Simulation summary

monoclinic SrN3Cl in P21/m, no. 11 by B3LYP+SOC -> average volume per atom 17.9 Å3/atom
LaPtSb in P63mc by AM05 -> average DOS within approximately ±0.2 eV of the Fermi level 0.310 states/eV per atom
tetragonal KNaZn2P2 in P4mm, no. 99 by r²SCAN (remark: doubtful) -> hole effective mass (harmonic mean over directions) 0.516 m_e
orthorhombic BAl4As4Sb in Imm2, no. 44 by GGA-PBEsol (remark: without LO-TO splitting) -> highest phonon wavenumber at q = 0 (without LO–TO splitting) 552 1/cm
cubic HfCuRhIn in F-43m, no. 216 by WC -> average DOS within approximately ±0.2 eV of the Fermi level 0.606 states/eV per atom, avg. Fermi velocity vF 4.228 10⁵ m/s
tetragonal BiTaSe4 in I41/a, no. 88 by r²SCAN (remark: doubtful) -> mean electronic dielectric constant ε∞ 16.02, zero-frequency electronic refractive index (directional average) 4.003
rhombohedral KCd2BO3BrCl in R3, no. 146 by Hartree-Fock -> bulk modulus B 24 GPa
tetragonal B2PAs in P-4m2, no. 115, [100]–[001] shear strain: +3% by GGA-PBEsol (remark: without LO-TO splitting) -> highest phonon wavenumber at q = 0 (without LO–TO splitting) 773 1/cm
orthorhombic MnPtNi4 in Cmmm, no. 65, under uniaxial strain of +1.5% in the [100] direction, other dimensions fixed by GGA-PBEsol (remark: without LO-TO splitting) -> highest phonon wavenumber at q = 0 (without LO–TO splitting) 262 1/cm
tetragonal MnFe7N2 in I4/mmm, no. 139 by r²SCAN (remark: not the ground state) -> average DOS within approximately ±0.2 eV of the Fermi level 0.604 states/eV per atom, near-EF spin polarization -66.57 %, maximum atom-resolved spin moment 3.103 μ_B
tetragonal NbPdPt in I4mm, no. 107 by GGA-PBEsol (remark: doubtful: differences from other cells or methods may come from unequal k-meshes, smearings or other settings; without LO-TO splitting) -> highest phonon wavenumber at q = 0 (without LO–TO splitting) 203 1/cm
ZrVGa in P4/nmm, on the lattice of ZrVSi by r²SCAN -> average DOS within approximately ±0.2 eV of the Fermi level 0.814 states/eV per atom